Calculated properties

## TiCrC2 [#166], (11-20)-plane biaxial strain: +0.8%
GGA-PBEsol results
strain perpendicular to the (11-20) plane: -0.474 %

## Pb4Sn2Ta2O13 [#44]
GGA-PBE results
calculated E_gap: 1.4 eV

## VWCrN3 [#156], in the unit cell of TaWCrN3
r2SCAN+rVV10 results
density of states N(E) averaged over approximately EF ± 0.2 eV: 0.174 states/eV per atom
spin polarisation of the electronic states near the Fermi level: 34.40 %
highest spin magnetic moment among all atomic sites: 3.602 Bohr magnetons

## FeCo3 [Pmm2], -3% biaxial strain in the (010) plane, other dimensions held
optB86b-vdW results
calculated E_gap: 0.0 eV

## Cd3Y2In3 [P-6m2]
GGA-PBEsol results
density of states N(E) averaged over approximately EF ± 0.2 eV: 0.563 states/eV per atom

## BaSiO3 [#38], (001)-plane biaxial strain: -2%
MACE-MPA-0 (machine-learned potential) results
strain energy: 8.629 meV/atom
mean biaxial stress (tension positive): -5.056 GPa

## wurtzite CdSe [#186], relaxed from Cmc2_1
Stillinger-Weber (force field) results
E − EWZ: 0.00 meV/atom

## Pb3STe2 [I4/mmm], +2.4% uniaxial strain along [001]
HSE06@PBE results
calculated E_gap: 0.4 eV

## SiSn [#166]
LDA results
remark: doubtful: it includes the strain energy of another functional's geometry
E_form: 0.2 eV atom⁻¹

## TeSe [#123]
LAK results
average volume per atom: 29 Å3/atom

## MgAs2O5 [#63]
SCAN results
remark: doubtful
density of states N(E) averaged over approximately EF ± 0.4 eV: 0.169 states/eV per atom

## PdSi2 [#140]
r²SCAN results
remark: doubtful: it includes the strain energy of another functional's geometry
E_form: 0.0 eV atom⁻¹

## VTa3Si4 [#47]
GGA-PBE results
density of states N(E) averaged over approximately EF ± 0.2 eV: 0.449 states/eV per atom

## Tm5Co2Bi [I4/mcm]
GGA-PBE results
E_form: -0.4 eV atom⁻¹

## BaAu2PbO4 [C2/m]
GGA-PBE results
shortest Ba–X distance (X in the first shell): 2.647 Å
maximum first-shell bond length around barium: 2.778 Å

## BaPbCu4O4 [#119]
MS2 results
average electron effective mass: 0.95 m_0